DFT results

crystal, symmetry, method, remark, alloy formation enthalpy from the P4cc parent compounds WMoO₆ and CrMoO₆ [meV atom⁻¹]
CrWMo2O12, P4, r2SCAN, doubtful: it includes the strain energy of another functional's geometry, 23.88